a-InGaZnO<sub>4</sub> (cooling rate 270 K/ps), O atom (bonded to 2 Ga and 2 Zn at 1.86 to 2.21 Å), defect-free quenched configuration #4
functional: r²SCAN with semicore states
remark: such values missed their lab check; a learned potential made the glass
C_Q(¹⁷O): -3.89 MHz